First-principles data

RPBE gives NiPd4In5 (space group P4/mmm) (compare: mixture) a volume V from the Hammer–Hansen–Nørskov functional (RPBE) of 18.12 A^3/atom and a RPBE formation energy of -0.381 eV/atom.